DFT results

| Compound | Symmetry | Theory | Lowest zone-center optical phonon frequency (negative if imaginary) [1/cm] |
|---|---|---|---|
| BaSrBi | No. 139 | PET-MAD-S 1.6 (machine-learned potential) | 47.51 |